Simulation summary

Ge2SSe3 (P3m1), P substituting for Se (site 1 of 3), 1 in 12 by PBE+D3 (remark: doubtful) → mean density of states in a window of roughly ±0.4 eV centred on E_F 0.312 states/eV per atom
ordered Cd₀.₆Zn₀.₄S (Cm) by HSE06@PBE → calculated lowest direct band-gap energy E_dir 2.397 eV
GaP, Ge_Ga, 1 in 16 by GGA-PBE → lattice constant a 5.522 Å, average bond length at the dopant site (4 nearest neighbors) 2.436 Å, per-atom volume change ΔV/V_0 0.955 %
WPb₂ (P6₂22), (0001) surface, 12.7 Å film by GGA-PBE → calculated E_gap 0.00 eV
MgHfTa₂O₈ (P2), neutral Liᵢ, 24-atom cell, from the pure elements by GGA-PBEsol (remark: doubtful: it includes the strain energy of another functional's geometry) → defect formation enthalpy ΔH_f 0.23 eV
BaSrHf₂Pt₄Bi₄ (R3m) by GGA-PBE (remark: doubtful: it includes the strain energy of another functional's geometry) → heat of formation -0.70 eV atom⁻¹
In₂Ga₃BAl₂P₈ (Pm) by GGA-PBEsol → bulk modulus K 84 GPa
TaW (Cmmm), (100) surface, 9.7 Å film by GGA-PBE → ⟨d_NN⟩ 2.717 Å, distance between the top and bottom atomic planes of the slab 7.983 Å, minimum nearest-neighbour distance 2.654 Å
TiSb2 (I4/mcm) by WC → mean density of states in a window of roughly ±0.4 eV centred on E_F 0.443 states/eV per atom
Ta₄WC₅ (Immm), (010) surface, 8.8 Å film by GGA-PBEsol → calculated E_gap 0.00 eV
Zr₂Rh (I4/mcm), (101) surface, 4.2 Å film by PET-MAD-S 1.6 (machine-learned potential) → surface formation energy 1.76 J/m2
bixbyite In₂O₃ (Ia3̄), neutral Va_In (site 2 of 2), 40-atom cell, O-rich by GGA-PBE (remark: doubtful) → defect formation enthalpy ΔH_f 4.64 eV